{"compound": "chlorine interstitial at the interface between In0.5Ga0.5As and the InP(001) substrate", "system": "1.43 x 10^14 cm^-2", "method": "hybrid DFT (HSE06)", "remark": "a nearly equal site gives another shift", "interstitial site energy in the bulk-like region of InP, referenced to the main interfacial site [eV]": 0.55, "E(interstitial at interface) − E(main interface site) [eV]": 0.00, "interstitial site energy in the bulk-like region of In0.5Ga0.5As, referenced to the main interfacial site [eV]": -0.16}
{"compound": "F as an interstitial at the interface of TiC(111) on 4H-SiC(000-1)", "system": "3.05×10¹⁴ per cm²", "method": "DFT (r2SCAN)", "remark": "a lone dopant may differ; an idealized interface; this method failed its lab check on Si and Ge", "relative energy of the interstitial in the interior of 4H-SiC (main interface site = 0) [eV]": 1.76, "E(interstitial at interface) − E(main interface site) [eV]": 0.00, "interstitial site energy in the bulk-like region of TiC, referenced to the main interfacial site [eV]": 0.14}
{"compound": "molybdenum replacing nickel at the NiSi0.5Ge0.5(10-1)-on-Si0.5Ge0.5(111) interface", "system": "1.88 x 10^14 cm^-2", "method": "hybrid DFT (HSE06)", "remark": "an idealized interface; the same calculation in r2SCAN failed its lab check", "relative energy (Ni site in the 2nd atomic layer of NiSi0.5Ge0.5 vs. main interface site) [eV]": -0.01, "E(Ni site, bulk NiSi0.5Ge0.5) − E(main interface site) [eV]": 0.93}
{"compound": "C in place of Si at the interface of NiSi(101) on Si(111)", "system": "1.95×10¹⁴ per cm²", "method": "hybrid DFT (HSE06)", "remark": "another sort of site lies lower; a lone dopant may differ; an idealized interface; the same calculation in r2SCAN failed its lab check", "relative energy when substituting for Si in the bulk-like region of Si (main interface site = 0) [eV]": 0.53, "energy change on moving the impurity from the main interface site to a substitutional site in the third atomic layer of Si [eV]": 0.25, "energy difference ΔE for Si-site substitution in the first NiSi atomic layer, measured from the main interface site [eV]": 0.00, "relative energy (Ni site in the 2nd atomic layer of NiSi vs. main interface site) [eV]": -0.38, "E(Si site, bulk NiSi) − E(main interface site) [eV]": 2.65}
{"compound": "substitutional Sb on the Si site at the type-B NiSi2/Si(111) interface", "system": "1.95 x 10^14 cm^-2", "method": "DFT (r2SCAN)", "remark": "a nearly equal site gives another shift; a lone dopant may differ; an idealized interface; this method failed its lab check", "E(Si site, bulk NiSi2) − E(main interface site) [eV]": 1.46}
{"compound": "(001)-oriented PdGe contact on (111)-oriented germanium, with carbon substituted for germanium at the interface", "system": "1.2 x 10^14 cm^-2", "method": "hybrid DFT (HSE06)", "remark": "another sort of site lies lower; an idealized interface; the same calculation in r2SCAN failed its lab check", "relative energy when substituting for Ge in the bulk-like region of Ge (main interface site = 0) [eV]": 0.54, "energy change on moving the impurity from the main interface site to a substitutional site in the third atomic layer of Ge [eV]": 0.24, "relative energy E_rel on a lattice site in the 1st atomic plane of Ge (main interface site taken as zero) [eV]": 0.00, "E(Ge site, bulk PdGe) − E(main interface site) [eV]": 2.49}
{"compound": "Pt in place of Mo at the interface of MoSi2(110) on Si(111)", "system": "1.95×10¹⁴ per cm²", "method": "DFT (r2SCAN)", "remark": "another sort of site lies lower; a nearly equal site gives another shift; the contact is strongly strained; a lone dopant may differ; an idealized interface; this method failed its lab check", "relative energy when substituting for Si in the bulk-like region of Si (main interface site = 0) [eV]": 0.93, "energy difference ΔE for Si-site substitution in the first MoSi2 atomic layer, measured from the main interface site [eV]": -0.52, "relative energy (Mo site in the 2nd atomic layer of MoSi2 vs. main interface site) [eV]": 0.00, "E(Mo site, bulk MoSi2) − E(main interface site) [eV]": 1.72}
{"compound": "O substituting for As at the In0.25Ga0.75As/GaAs(001) heterointerface", "system": "1.56 x 10^14 cm^-2", "method": "DFT (r2SCAN)", "E(As site, bulk GaAs) − E(main interface site) [eV]": 0.32, "relative energy when substituting for As in the 8th GaAs atomic layer (main interface site = 0) [eV]": 0.32, "E(As site, 4th atomic layer of GaAs) − E(main interface site) [eV]": 0.29, "relative energy (As site in the 2nd atomic layer of GaAs vs. main interface site) [eV]": 0.26, "energy difference ΔE for As-site substitution in the first In0.25Ga0.75As atomic layer, measured from the main interface site [eV]": 0.00, "E(As site, bulk In0.25Ga0.75As) − E(main interface site) [eV]": -0.05}
{"compound": "Ge-doped CoSi2/Si(001) interface with a half-filled Co plane (Ge on Si site)", "system": "1.69 x 10^14 cm^-2", "method": "hybrid DFT (HSE06)", "remark": "the contact is strongly strained; an idealized interface; the same calculation in r2SCAN failed its lab check", "relative energy when substituting for Si in the bulk-like region of Si (main interface site = 0) [eV]": 0.02, "energy change on moving the impurity from the main interface site to a substitutional site in the third atomic layer of Si [eV]": 0.00, "energy at the substitutional site in the second Si atomic layer relative to the main interface site [eV]": 0.01, "E(Si site, bulk CoSi2) − E(main interface site) [eV]": 0.61}
{"compound": "zinc substituted for germanium or silicon at the interface of Ge grown on Si(110)", "system": "1.59 x 10^14 cm^-2", "method": "DFT (r2SCAN)", "relative energy when substituting for Si in the bulk-like region of Si (main interface site = 0) [eV]": 0.84, "energy on the substitutional site in the fifth atomic layer of Si relative to the main interface site [eV]": 0.82, "energy change on moving the impurity from the main interface site to a substitutional site in the third atomic layer of Si [eV]": 0.75, "energy at the substitutional site in the second Si atomic layer relative to the main interface site [eV]": 0.67, "relative energy E_rel on a lattice site in the 1st atomic plane of Si (main interface site taken as zero) [eV]": 0.44, "relative energy E_rel on a lattice site in the 1st atomic plane of Ge (main interface site taken as zero) [eV]": 0.17}
{"compound": "interfacial Se occupying the As site at the Ag(110)/GaAs(110) contact", "system": "2.2 x 10^14 cm^-2", "method": "DFT (r2SCAN)", "remark": "a lone dopant may differ; an idealized interface; this method failed its lab check on Si and Ge", "E(As site, bulk GaAs) − E(main interface site) [eV]": 1.17, "ΔE vs. main interface site (replacing As, GaAs atomic layer 5) [eV]": 0.86, "relative energy (As site in the 2nd atomic layer of GaAs vs. main interface site) [eV]": 0.15, "energy difference ΔE for As-site substitution in the first GaAs atomic layer, measured from the main interface site [eV]": 0.00}
{"compound": "Cl as an interstitial at the interface of SiO2 on Si(110), abrupt model", "system": "1.59×10¹⁴ per cm²", "method": "DFT (r2SCAN)", "remark": "another sort of site lies lower; a nearly equal site gives another shift; energies inside the oxide are probably several eV too high; a lone dopant may differ; an idealized interface; this method failed its lab check", "energy difference, interstitial in the Si interior minus principal interface site [eV]": 2.12, "substitutional site energy on the O site at the interface, relative to the main interface site [eV]": -1.11, "E(interstitial at interface) − E(main interface site) [eV]": 0.00, "E(O site, bulk SiO2) − E(main interface site) [eV]": 0.54, "interstitial site energy in the bulk-like region of SiO2, referenced to the main interfacial site [eV]": 1.21}
{"compound": "Si-on-Si0.75Ge0.25(001) heterojunction with In incorporated on an interfacial Ge or Si lattice site", "system": "1.66 x 10^14 cm^-2", "method": "hybrid DFT (HSE06)", "remark": "the alloy is an ordered stand-in", "E(Si site, bulk Si0.75Ge0.25) − E(main interface site) [eV]": 0.03, "site energy for Si-site substitution in the third atomic plane of Si0.75Ge0.25 (referenced to the main interfacial site) [eV]": 0.00, "relative energy (Si site in the 2nd atomic layer of Si0.75Ge0.25 vs. main interface site) [eV]": 0.01, "relative energy when substituting for Si in the bulk-like region of Si (main interface site = 0) [eV]": 0.19}
{"compound": "(010)-oriented NiSi contact on (001)-oriented silicon, with antimony substituted for silicon at the interface", "system": "1.69 x 10^14 cm^-2", "method": "DFT (r2SCAN)", "remark": "an idealized interface; this method failed its lab check", "relative energy when substituting for Si in the bulk-like region of Si (main interface site = 0) [eV]": 0.78, "relative energy (Si site in the 7th atomic layer of Si vs. main interface site) [eV]": 0.67, "energy change on moving the impurity from the main interface site to a substitutional site in the third atomic layer of Si [eV]": 0.27, "energy at the substitutional site in the second Si atomic layer relative to the main interface site [eV]": 0.15, "relative energy E_rel on a lattice site in the 1st atomic plane of Si (main interface site taken as zero) [eV]": 0.00, "E(Si site, bulk NiSi) − E(main interface site) [eV]": 1.12}
{"compound": "C substituting for Ge at the interface between GeO2 and the Ge(001) substrate", "system": "1.55 x 10^14 cm^-2", "method": "DFT (r2SCAN)", "remark": "energies inside the oxide are probably several eV too high; an idealized interface; this method failed its lab check", "relative energy when substituting for Ge in the bulk-like region of Ge (main interface site = 0) [eV]": 0.79, "substitutional dopant energy in the sixth germanium atomic layer from the interface, referenced to the primary interface site [eV]": 0.73, "energy change on moving the impurity from the main interface site to a substitutional site in the third atomic layer of Ge [eV]": 0.66, "energy at the substitutional site in the second Ge atomic layer relative to the main interface site [eV]": 0.00, "relative energy E_rel on a lattice site in the 1st atomic plane of Ge (main interface site taken as zero) [eV]": 0.80, "E(Ge site, bulk GeO2) − E(main interface site) [eV]": 0.82}
{"compound": "interfacial As occupying the Si site in the C54-TiSi2(111)/Si(001) contact", "system": "1.12 x 10^14 cm^-2", "method": "DFT (r2SCAN)", "remark": "an idealized interface; this method failed its lab check", "relative energy when substituting for Si in the bulk-like region of Si (main interface site = 0) [eV]": 0.85, "relative energy (Si site in the 7th atomic layer of Si vs. main interface site) [eV]": 0.76, "energy change on moving the impurity from the main interface site to a substitutional site in the third atomic layer of Si [eV]": 0.40, "relative energy E_rel on a lattice site in the 1st atomic plane of Si (main interface site taken as zero) [eV]": 0.04, "E(X_Si, second atomic layer, C54-TiSi2) − E(main interface site) [eV]": 0.00, "E(X_Si, bulk C54-TiSi2) − E(main interface site) [eV]": 0.35}